Computed values

When the band of the bend of CH bonded to two C and Ru (mixed with the C-C stretch of CH bonded to two C and Ru; umbrella of CH3 bonded to C; the highest in wavenumber of 5 such; 2 modes per cell) at the reacting site after the step O-H* + Ru(EtCp)(dmpd) → O-Ru(EtCp)* + Hdmpd (dmpd = 2,4-dimethylpentadienyl) on Q³ α-cristobalite SiO2(101) surface (4.9 SiOH nm⁻²) (supercell cross-section 1.6 nm²) is calculated with r2SCAN+rVV10 (remark: the product may have lower forms), the portion of the band attributable to the stated motion is 36 %.